- monoclinic Cu4Sb4Se3STe4 [Pm, No. 6], ε_biax = -2% in the (001) plane: r²SCANh calculated energy gap 1.00 eV
- IrCo2 [P-3m1]: LDA DOS near E_F (about ±0.4 eV) 1.317 states/eV per atom, maximum site-projected spin moment 1.461 μ_B